[optB88-vdW//rev-vdW-DF2] the reaction Rh(acac)(cod)* + O* → Rh(CH3C(O)CHC(CH2)O)(cod)* + OH* on Rh(211) precovered with 7.9 O per nm², 1.78 nm² cell, acac: acetylacetonate, cod: 1,5-cyclooctadiene (remark: the same calculation in rev-vdW-DF2 missed its lab check on clean surfaces' barriers; the surface itself rearranges; the layer rearranges into a higher form than its reference, and a lower one may exist; the barrier may be too high, as the path starts above the reactants' lowest state): activation barrier from the separately adsorbed reactants = 2.01 eV
[rev-vdW-DF2] CH₃OH + F → CH₃O + HF reaction with all species adsorbed on Ir(100) (remark: this method missed its lab check; a lower minimum lies just before the saddle; the top lies below the separated reactants or products): activation barrier from the separately adsorbed reactants = -0.08 eV
[RPBE//rev-vdW-DF2] reaction Ru(C6H6)(chd)* + O* → Ru(C6H6)* + cyclo[CH(O)CH2CH2CHCHCH]* on Ru(10-11), chd: 1,3-cyclohexadiene (remark: the path may rise further; only an estimate, as no saddle converged): activation barrier from the separately adsorbed reactants = 1.85 eV